Li₈Se₃SO₁₆ (space group P1, No. 1) by r²SCAN -> alloy formation enthalpy from the P21/c parent compounds Li₂SO₄ and Li₂SeO₄ 1.739 meV per atom